Calculated properties

Ti2RhN(11-20) surface [R-3m], slab thickness = 4.4 Å / PBEsol / work function: 3.8 eV
AlSiP [P3m1], Hg substituting for Al (next to 3 P and 1 Si), substituted fraction x = 1/18 / r2SCAN / calculated max. energy gap near EF: 1.123 eV / calculated energy of the lowest unoccupied state relative to the highest occupied state: 0.000 eV
NbP2 (niobium diphosphide) [C2/m], (110) facet, slab thickness = 12.0 Å / PBEsol / work function: 5.0 eV
HgZn3Se3Te [P3m1], S substituting for Te, 1 in 4 / r2SCAN / a-axis lattice constant: 4.114 Å / unit-cell edge length c: 13.71 Å / mean dopant–neighbour distance over the 4 closest atoms: 2.518 Å / change in cell volume per atom: -2.214 %